First-principles data

With PBEsol, we obtain for Sn2PbBaO6 (Amm2) a theoretical energy gap of 0.65 eV.

With GW (G₀W₀@PBE), we obtain for AlGa2BN4 (Pm) (-1% biaxial strain in the (001) plane) a theoretical energy gap of 3.72 eV.

Calculations on NbTaLiNaO6 (R3) with HSE06@PBE yield a theoretical energy gap of 5.19 eV.

Calculations on K2TeCl6 (Fm-3m) (at 1 GPa) with HSEsol yield a theoretical energy gap of 2.96 eV.